First-principles data

tetragonal VBi2SbO8 [I-4, No. 82]; DFT-LDA (remark: doubtful: the cell and its end members may not have kept one structure); energy of mixing ΔE_mix (reference states: BiVO4 and BiSbO4, both in space group I41/a) 17.62 meV/atom
orthorhombic AlGaB2N4 [Amm2, No. 38], -1.5% biaxial strain in the (001) plane; optB86b-vdW; average volume per atom 8 Å^3/atom
orthorhombic PdS2F [C222_1, No. 20]; HSE06 hybrid DFT (remark: without LO-TO splitting); top zone-centre optical mode 622 cm-1
trigonal Al3NiTi2 [P3m1, No. 156]; PET-OMat-S (machine-learned potential) (remark: without LO-TO splitting); top zone-centre optical mode 342 cm-1
IrPSe [P213]; vdW-DF2; E_form -0.5 eV atom⁻¹
orthorhombic TiWHf2Si4 [Pmm2, No. 25], on the lattice of Nb2WTiSi4; HSE06 hybrid DFT; calculated electronic band gap 0.0 eV
MnIrCoGe [F-43m]; DFT-LDA; lowest zone-centre optic mode frequency (negative when imaginary) 185.8 cm-1
trigonal IrLiRb2I6 [P-3m1, No. 164], at 2 GPa; HSE06 hybrid DFT; calculated electronic band gap 2.4 eV
trigonal MoNbS3Se [P3m1, No. 156], +1.5% uniaxial strain along [11-20]; GFN1-xTB (tight binding) (remark: doubtful: it relaxed to a cell whose proportions differ from the given one's by over 8%; without LO-TO splitting); top zone-centre optical mode 363 cm-1
tetragonal VMoO5 (vanadyl molybdate) [P4/n, No. 85]; LDA+SOC; magnetic moment 0.1 μB/atom
WRu2Cu [Ama2]; MACE-MPA-0 (machine-learned potential); average volume per atom 14 Å^3/atom
monoclinic TaLaMg2O6 [C2/m, No. 12]; r2SCAN meta-GGA; average electron effective mass 0.62 m0